monoclinic Sn<sub>2</sub>Li<sub>4</sub>S<sub>5</sub>O (space group Cm) / mBJ / direction-averaged hole mass m<sub>h</sub> (harmonic mean): 1.269 m_0
InGaAlN3 (space group P3m1) / WC (remark: doubtful: it includes the strain energy of another functional's geometry) / enthalpy of formation: -0.6 eV per atom
trigonal ordered Ti<sub>0.25</sub>Zr<sub>0.75</sub>SSe (space group P3m1), +1% uniaxial strain along [1-100], other dimensions held / HSE06+D3 / calculated lowest direct bandgap: 1.065 eV / strain-induced change in total energy: 0.797 meV atom⁻¹ / uniaxial stress σ (positive in tension): 1.239 GPa
ZnMgSe2 (space group Pmc21) / HSE06 / calculated E<sub>gap</sub>: 2.9 eV